According to scalar-relativistic ωB97M-V, an isolated pair of neutral Se and Ta atoms (lowest electronic state found, spin-unrestricted) (remark: unlike r2SCAN's) has a net number of unpaired spins at a separation of 1.4 Å of 1.
According to DFT (r2SCAN), polar orthorhombic (Pca21) ZrO<sub>2</sub> with Ba on 3.12% of the cation sites and compensating vacancies on 1.56% of the O sites (epitaxial constraint: polar phase (111), biaxial strain +1%, orientation of lowest energy for this phase, 1 SQS, Zr<sub>31</sub>BaO<sub>63</sub>) (remark: not checked against measurements) has a short lattice constant of the pseudocubic cell of 5.095 angstrom, an intermediate axis length of the pseudocubic unit cell of 5.139 angstrom and a largest of the three pseudocubic cell lengths of 5.331 angstrom.
According to r2SCAN with spin–orbit coupling + Boltzmann transport with a constant mean free path, KAu<sub>5</sub> (No. 191) (r2SCAN lattice parameters and atomic positions) (remark: the same calculation in r2SCAN missed its lab check) has an ordinary R<sub>H</sub> at 295 K (H ∥ a, low-field limit, negative if electron-like) of -1.42 ×10⁻¹⁰ m³/C, an ordinary Hall resistivity per unit field ρ<sub>H</sub>/B at 295 K for weak B along c (negative for electron-like conduction) of -4.14 ×10⁻¹⁰ m³/C and a direction-averaged initial slope dρ_H/dB of the ordinary Hall resistivity at 295 K (negative if electron-like) of -2.33 ×10⁻¹⁰ m³/C.
According to PBEsol ΔSCF on r2SCAN+rVV10 geometries, an N atom (bonded to 2 C and Si, and to Si of the surface) of intact adsorbed trimethyl(pyrrolidino)silane on dried a-SiO<sub>2</sub> slab with a free OH coverage of 1.4 nm⁻² and strained Si exposed at the surface (surface coverage 0.69 nm⁻²) (remark: its lab check passed, but had no case like this; one small patch, and a learned potential made the glass; the surface is metastable, as it has a lower form) has a N 1s binding energy (referenced to the vacuum level of the adsorbate-free surface, calibrated to one measured line) of 406.00 eV.
At the DFT (r2SCAN) level, a Zn atom (bonded to 3 O; to 4 O without the defect; 2.80 Å from the defect) at interstitial H (charge -1; as a hydroxyl; nearest metals In at 2.5 Å, In at 2.7 Å, Zn at 2.8 Å, Zn at 2.8 Å and In at 2.9 Å) in amorphous In-Ga-Zn oxide (In:Ga:Zn = 2:1:1) (remark: not checked against measurements; a learned potential made the glass; the structure isn't a minimum in HSE06; metals trap two of the electrons, and in HSE06 such forms are almost never as stable as charge +1; includes a lasting rearrangement of the glass; without the cell's charged background, about 0.2 eV higher per unit of positive charge; with the core hole its sign may differ) shows a ΔE<sub>B</sub>(Zn 1s, initial state) with respect to the pristine-film Zn average of 0.61 eV and an initial-state chemical shift of the Zn 1s XPS binding energy from the same atom's defect-free value of 0.85 eV.
At the r2SCAN ΔSCF on r2SCAN+rVV10 geometries level, a C atom (in C5MoO5; bonded to O and Mo, and to Pt of the surface; one of 3 alike) of the adsorbed product of the step Mo(CO)6 → Mo(CO)5* + CO* on bare Pt(111) (coverage 0.94 per nm²) (remark: its lab check passed, but had no case like this; the program warned about the relaxation's electronic state; the product may have lower forms) shows a C 1s core-level binding energy relative to E<sub>F</sub> (calibrated against one experimental peak) of 285.42 eV.
At the HSE06 on r2SCAN geometries level, an O atom (bonded to 2 In and 1 Ga at 1.83 to 2.22 Å) in amorphous InGaZnO4 of low density (4.75 g/cm³) (defect-free, quenched sample 7) (remark: such values missed their lab check; a learned potential made the glass; the sign means little, as η is near 1) shows a ¹⁷O quadrupole coupling C_Q (eQV_zz/h) of 3.31 MHz.
According to hybrid DFT (HSE06), Fe<sub>Ti</sub> in anatase TiO<sub>2</sub> (No. 141) (charge -1, spin 5/2, about D2d symmetry, nucleus: Ti with 6 O at 1.90 to 2.00 Å, 3.03 Å from the atom with the most spin, mean of 4 alike) has a spin density integrated over the atom's Voronoi cell of 0.004 electrons, a local p-channel spin population (PAW-sphere projection) of 0.001 electrons and an integrated d spin density inside the atomic PAW sphere of 0.003 electrons.
At the r2SCAN ΔSCF on r2SCAN+rVV10 geometries level, a C atom (bonded to H, O and C, and to Ti of the surface) of intact adsorbed benzaldehyde on bare TiN(100) (coverage 0.86 per nm²) (remark: not checked against measurements) shows a core-level C 1s binding-energy shift (relative to C bonded to H, O and C in gaseous benzaldehyde, after adding the adsorbate-free surface's work function) of -5.02 eV, an initial-state part of the C 1s shift (relative to C bonded to H, O and C in gaseous benzaldehyde, after adding the adsorbate-free surface's work function) of -1.71 eV and a final-state (screening) part of the C 1s shift (relative to C bonded to H, O and C in gaseous benzaldehyde, after adding the adsorbate-free surface's work function) of -3.31 eV.
According to DFT-PBEsol, polar orthorhombic (Pca21) ZrO2 with Sc on 6.25% of the cation sites and compensating vacancies on 1.56% of the O sites ((001) film at -3% biaxial strain, one quasi-random Zr30Sc2O63 cell, single domain, axis 1 the long one and 3 along the polarization as counted from fluorite) (remark: not checked against measurements; functionals disagree widely) has a piezoelectric tensor component e<sub>33</sub> of -0.30 C m⁻².
According to DFT-PBEsol, a pseudomorphic Os overlayer on Ni(111) (remark: the same calculation in r2SCAN+rVV10 missed its lab check on wetting; the program warned about an electronic state) has a per-atom energy of added monolayer 3 with the unstrained bulk metal as zero of 1.27 eV and a first-monolayer subsurface energy relative to the surface overlayer, per atom (negative if burial is favoured) of 0.04 eV.
At the DFT-PBEsol level, the 8-formula-unit CaTiO<sub>3</sub> perovskite supercell with 1 La substituted for Ca and 1 N for O (most stable configuration found, fully relaxed cell, P1 symmetry) (remark: not checked against measurements) shows a softest optical mode frequency at Γ (40 atoms per cell, LO-TO splitting not included) of 64 cm^-1 and a maximum zone-center optical frequency ω<sub>max</sub> for the 40-atom cell excluding LO-TO splitting of 862 cm^-1.
At the PBEsol on r2SCAN geometries level, the model's only Pt atom bonded to eight Pt and one O in the electrode in a stack of amorphous HfO<sub>2</sub> MIM capacitor with Pt(111) electrodes (remark: atoms' shifts narrowly missed their lab check; one small model of the interface; the stack has a lower, rebuilt form) shows a Pt 4f binding-energy shift in the initial-state approximation with respect to the mean peak position in the electrode interior of 0.00 eV.
According to transition-state theory on optB88-vdW//r2SCAN+rVV10, the reaction O-H* + Hf(NMe2)4 → O-Hf(NMe2)3* + HNMe2 (Hf(NMe2)4 = tetrakis(dimethylamido)hafnium) at a full inhibitor layer of (dimethylamino)trimethylsilane (bound by SiMe3(NMe2) + H* → SiC3H9* + C2H7N; 2.5 per nm²), less one molecule per cell, on amorphous HfO<sub>2</sub> surface bearing 6.7 OH groups per nm² (A = 1.19 nm², P = 10 Pa) (remark: not checked against measurements; from a constrained structure, not a true saddle; one patch of a glass that a learned potential made; with estimated vibrations) has an Arrhenius activation energy of the reaction from the adsorbed state at 250 °C of 0.22 eV, a log10 k<sub>fwd</sub> (k<sub>fwd</sub> in s⁻¹, adsorbed reactant) at 250 °C of 7.8, a log10(k_−1/s⁻¹) for the reverse step at 250 °C of 11.9 and a decadic logarithm of the reaction probability per incident molecule at 250 °C of -0.1.
According to LC-ωPBE-D3(BJ)/SMD//B3LYP-D4 with no outer waters, the aqueous half-reaction [WO3(OH)]⁻ + 2 H2O + H⁺ + e⁻ ⇌ [WO(OH)4(H2O)]⁻ (remark: the same calculation in ωB97M-V/SMD missed its lab check; the method's mean absolute error on like measurements is 0.44 V) has a standard reduction potential vs. SHE of -0.61 V.
According to rev-vdW-DF2, adsorbed AlHBr<sub>2</sub> on Al-terminated Al<sub>3</sub>Ta(110) (remark: this method missed its lab check on binding energies) has an adsorption free energy in the harmonic approximation at 200 °C and 10 Pa of -1.00 eV, an adsorption free energy in the harmonic approximation at 300 °C and 10 Pa of -0.73 eV and an adsorption free energy in the harmonic approximation at 400 °C and 10 Pa of -0.47 eV.
According to ωB97X-D3(BJ), gaseous SiMeF⁺ (doublet, cation of: fluoro(methyl)silicon) has a net Hirshfeld charge on the Si atom of 0.87 e, a q<sub>Hirshfeld</sub>(CH₃) of 0.23 e, a net Hirshfeld charge on the F atom of -0.09 e, a Hirshfeld spin density on Si of 0.69, an integrated Hirshfeld spin density on the methyl group of 0.24 and a Hirshfeld spin density on F of 0.07.
At the r2SCAN+rVV10 level, a SrTiO<sub>3</sub>/BaZrO<sub>3</sub> superlattice (perovskite structure, (110) orientation) (1 and 1 cation planes in turn, stress-free, space group Fmm2) (remark: not checked against measurements) shows an average distance from Sr to its bonded neighbors of 2.791 angstrom, a shortest nearest-neighbour bond length at Sr sites of 2.653 angstrom, an ECN of Sr of 10.3, a greatest distance of any Sr atom from its ideal site of 0.27 angstrom, an average distance from Ba to its bonded neighbors of 2.870 angstrom and a shortest nearest-neighbour bond length at Ba sites of 2.741 angstrom.
At the rev-vdW-DF2//r2SCAN+rVV10 level, the reaction RuCl2(PMe3)2* → RuCl2(PMe3)2(g) at the added Ru atom (originally bonded to 3 Ru) on Ru(0001) with an adatom (1.57 nm² cell) (remark: not checked against measurements; a state may be metastable; its electronic state is in doubt) shows an etch product desorption energy of 3.65 eV.
At the r2SCAN+rVV10 level, the reaction O-H* + MoOCl4 → O-MoOCl3* + HCl at a full inhibitor layer of butylphosphonic acid (bound by BuPO3H2 + OH* → PC4H10O3* + H2O; 5.4 per nm²), less one molecule per cell, on amorphous Al<sub>2</sub>O<sub>3</sub> surface bearing 7.2 OH groups per nm² (surface cell area 1.11 nm²) (remark: not checked against measurements; from a constrained structure, not a true saddle; one patch of a glass that a learned potential made; the reference layer relaxed to a lower form; the slab has a lower form; the true top may be higher) shows a ΔE‡ relative to the separated reactants of 0.78 eV, a transition-state energy relative to the adsorbed state of 1.78 eV and an increase in TS energy caused by the inhibitor, relative to the uninhibited surface, each at its best site of 2.05 eV.
According to hybrid DFT (HSE06), Ca<sub>2</sub>Pd<sub>2</sub>Cd (No. 71) (structure optimized with r2SCAN, axes chosen so that c > b > a) has an areal ballistic conductance for transport normal to the (111) plane of 0.582 ×10¹⁵ S/m².
At the harmonic transition-state theory on RPBE//rev-vdW-DF2 level, the reaction WO2Cl* → WOCl* + O* on Si-terminated tetragonal WSi2(112) (remark: the saddle has no imaginary mode on a rigid slab) shows a log10 of the forward rate coefficient in s⁻¹ at 200 °C of -0.3, a log10 of the forward rate coefficient in s⁻¹ at 300 °C of 2.0 and a log10 of the forward rate coefficient in s⁻¹ at 400 °C of 3.6.
At the r2SCAN on r2SCAN+rVV10 geometries level, intact adsorbed SiH(NMe2)3 on p(2×2)-O/Ir(111) (0.25 ML, fcc hollow) (surface coverage 0.98 nm⁻²) (remark: at best metastable, as a reacted form is lower) shows an electron work function (EWF) with adsorbate of 4.06 eV.
According to hybrid DFT (HSE06), the Cl_O defect in a-In-Zn-O (In/Zn = 5/1) (at an O site with original In–O bond lengths of 2.04, 2.07 and 2.11 Å) (remark: a learned potential made the glass; not checked against measurements; one site in one model) has a (1+/1-) level's depth below the conduction band minimum of -1.76 eV.